When the reaction O-H* + SiH2(NEt2)2 → O-SiH2(NEt2)* + HNEt2 (first ligand exchange) on hydroxylated monoclinic HfO2(001), with 7.6 bridging OH per nm² (1.06 nm² cell) is calculated with r2SCAN+rVV10, the difference in surface-normal dipole per cell, reacted surface without any gaseous product minus the step's starting surface (positive towards the vacuum) is 0.05 e Å.